First-principles data

the Fe-Pt compound FePt5 (space group Cmmm, No. 65) was studied in r2SCAN+rVV10, where its magnetization M equals 0.86 μB/atom.